amorphous phase of InGaZnO4 (3 K/ps quench), Zn atom (bonded to 4 O at 1.95 to 2.00 Å), undefected host, quenched structure no. 4 by LAK on r²SCAN geometries (remark: such values missed their lab check; a learned potential made the glass) -> quadrupole coupling C_Q of ⁶⁷Zn 10.5 MHz